DFT results

We ran GGA-PBE on NbO8Ti2V (Cmm2) (uniaxial [010] strain of +2.4%) and found that its calculated band-gap energy is 0.00 eV.